- rutile tin dioxide in P4$_2$/mnm, no. 136, Fe$_{Sn}$, charge 0, spin 2, about D2h symmetry, nucleus: Sn with 6 O at 2.04 to 2.08 Å, 3.7 Å from the atom with the most spin, mean of 4 alike: PBEsol on HSE06 geometries (remark: the isotropic part lacks core polarization) isotropic ¹¹⁹Sn hyperfine coupling constant A$_{iso}$ -52.1 MHz, ¹¹⁹Sn dipolar hyperfine coupling T (A∥ = a$_{iso}$ + 2T) -1.58 MHz